Computed values

BEEF-vdW run on hexagonal Cu2Ti in #194, Zn on the Cu site (site 1 of 2), 1 of 24 replaced finished: DOS near EF (about ±0.4 eV) = 0.938 states/eV per atom, spin polarisation of the electronic states near the Fermi level = 25.27 %, net spin magnetization integrated over the cell = 18.89 μ_B, largest local spin magnetic moment μ_spin = 1.052 μ_B
SOGGA run on trigonal Pt4HfSe10 in #164 finished: DOS near EF (about ±0.4 eV) = 0.233 states/eV per atom
rMS-RPBEl run on tetragonal PdPt2Ti2(100) slab in #127, t_film = 14.6 Å finished: DOS near EF (about ±0.2 eV) = 0.779 states/eV per atom
DFT-LDA run on monoclinic TlBeBr3 in #12 finished: directional harmonic mean hole mass ⟨1/mh*⟩⁻¹ = 1.616 mₑ
DFT (r2SCAN) run on monoclinic IrAsTe(001) slab in #14, t_film = 12.4 Å finished: mean nearest-neighbour distance = 2.479 Å, slab thickness d between the centres of the outermost atoms = 10.54 Å, minimum nearest-neighbour distance = 2.361 Å
MS0 run on rhombohedral MoTa4(0001) slab in #166, t_film = 9.4 Å finished: calculated Eg = 0.0 eV
DFT (PBEsol) run on RhNiCuGa in F-43m finished: incompressibility = 205 GPa
r2SCAN+D3(BJ) run on Sr4Zr4O11 in P1, neutral Zr vacancy (site 3 of 4), 38-atom cell finished: calculated maximum gap around the Fermi energy = 4.247 eV, calculated energy gap between occupied and unoccupied states = 4.247 eV
DFT (PBEsol) run on Cd2Zn4SSe5 in Cm finished: directional harmonic mean hole mass ⟨1/mh*⟩⁻¹ = 0.229 mₑ
DFT-LDA run on Pb3SnS3Se in R3m, (11-20) surface, 4.2 Å film finished: ionization potential = 4.9 eV
N12 run on tetragonal Al8CoSc2 in #123, Ti on the Sc site, 1 of 8 replaced finished: energy of substitution = 0.3 eV
DFT (PBEsol) run on tetragonal AgRhMg6 in #139, neutral Rh vacancy defect, periodic cell with 72 atoms finished: DOS near EF (about ±0.4 eV) = 0.354 states/eV per atom